Y3Au2Cd3 in P-62m by PET-OMat-S (machine-learned potential) => incompressibility 64 GPa
Si20H46N2O2Zn2 in P-1 by rVV10 => incompressibility 7 GPa
Mg₂MnN₃ in No. 2 by PET-OMat-S (machine-learned potential) => incompressibility 80 GPa
Cd₃Zn₃SSe₅ in No. 156 by Stillinger-Weber (force field) => incompressibility 63 GPa
AgGa₂S₃Br in No. 8 by r²SCAN => incompressibility 38 GPa
Hg₃Ag in No. 25 by GGA-PBEsol => incompressibility 55 GPa
TaWV2GeSi in Pm by PET-OMat-S (machine-learned potential) => incompressibility 199 GPa
Ti₄MnSe₈ in No. 12 by PET-OMat-S (machine-learned potential) => incompressibility 38 GPa
Sc5NiAg4 in P4/mmm by PET-OMat-S (machine-learned potential) => incompressibility 84 GPa
Sr₆CTeCl₆ in No. 123 by r²SCAN => incompressibility 33 GPa
ordered Cd₀.₃₇₅Zn₀.₆₂₅S₀.₅Se₀.₅ in No. 156 by PET-OMAD-S (machine-learned potential) => incompressibility 62 GPa
CdI2-type ZrTe₂ by rev-vdW-DF2 => incompressibility 30 GPa
HfSe₂ in No. 166 by PET-OMat-S+D3(BJ) (machine-learned potential) => incompressibility 28 GPa
HfNbGaC in No. 187, in the unit cell of TiNbGaC by GGA-PBEsol => incompressibility 250 GPa
Co₅CuAl₄ in No. 123 by PET-OMat-S (machine-learned potential) => incompressibility 174 GPa
Cd₃SbBr₃ in No. 6, in the unit cell of Cd₃SbI₃ by GGA-PBEsol => incompressibility 14 GPa
CaYZn2Ga4 in Amm2 by PET-MAD-S 1.6 (machine-learned potential) => incompressibility 64 GPa
YAuPb in No. 194 by HSE => incompressibility 74 GPa
LiTaO₂ in No. 194 by GGA-PBEsol => incompressibility 173 GPa
IrGe in No. 62 by HSE => incompressibility 183 GPa
TaCo₄Au in No. 216 by GGA-PBEsol => incompressibility 244 GPa
CuAg4 in Immm by r²SCAN => incompressibility 111 GPa
Co₂Ga₂Sn in No. 164 by PET-OMat-S (machine-learned potential) => incompressibility 123 GPa
Pd₇Ag in No. 225 by LDA+SOC => incompressibility 215 GPa